DFT results

PSbScV in P6₃mc, #186
functional: PET-MAD-S 1.6 (machine-learned potential)
ΔE_f: -0.87 eV atom⁻¹

Al₂NP in P6̄m2, #187
functional: LDA
ΔE_f: -0.14 eV atom⁻¹

MgMn₆Sn₆ in P6/mmm, #191, spins ferromagnetic
functional: r2SCAN
remark: doubtful
ΔE_f: -0.05 eV atom⁻¹

sodium yttrium chloride in R3̄, #148
functional: PET-OMat-S (machine-learned potential)
ΔE_f: -2.18 eV atom⁻¹

Ga₂Mn₂Zn₃ in Pnma, #62
functional: PBE
ΔE_f: -0.01 eV atom⁻¹

Co₅IrTi₂ in Amm2, #38
functional: PBEsol
ΔE_f: -0.32 eV atom⁻¹

ZnSnPSb in Pmm2
functional: r2SCAN
ΔE_f: -0.12 eV atom⁻¹

Cd6SeS2Te3 in P31m
functional: PBE
ΔE_f: -0.52 eV atom⁻¹

Al₂C₄Mo₃Ti₃ in P3̄m1, #164
functional: PET-MAD-S 1.6 (machine-learned potential)
ΔE_f: -0.57 eV atom⁻¹

Ni3Cu in Cmmm
functional: WC
remark: doubtful: it includes the strain energy of another functional's geometry
ΔE_f: 0.04 eV atom⁻¹

ilmenite magnesium metastannate
functional: LDA
ΔE_f: -2.49 eV atom⁻¹

Hf₃Mo₂N₅ in R3̄m, #166
functional: PBEsol
ΔE_f: -1.32 eV atom⁻¹